Computed values

## Ru in P6₃/mmc, germanium atoms randomly occupying ruthenium lattice sites, mean over directions with stationary atoms, 3.1 defects for every 100 sites of the host lattice
r²SCAN + Kubo-Greenwood on PBEsol geometries results
ρ_res: 23.6 uOhm cm
specific residual resistivity of the defects ρ0/c: 7.6 μΩ cm per % of sites

## amorphous Ru24Mo36N40, melt-quenched, atoms at rest
LDA + Kubo-Greenwood on PBEsol geometries results
remark: the same calculation in r2SCAN missed its lab check on glasses; a learned potential made the glass
residual dc resistivity: 190 uOhm cm

## W in Im3̄m, chlorine atoms randomly occupying tungsten lattice sites, mean over directions with stationary atoms, 6.0 defects for every 100 sites of the host lattice
LDA + Kubo-Greenwood on PBEsol geometries results
remark: spin-orbit coupling, which is left out, would probably raise it; many defects may have changed form on relaxing
ρ_res: 63.9 uOhm cm
specific residual resistivity of the defects ρ0/c: 11 μΩ cm per % of sites

## Mo in Im-3m, randomly placed Ge atoms on Mo sites, 6.0 per 100 lattice sites, atoms at rest, averaged over directions
r²SCAN + Kubo-Greenwood on PBEsol geometries results
ρ_res: 45.8 uOhm cm
specific residual resistivity of the defects ρ0/c: 7.6 μΩ cm per % of sites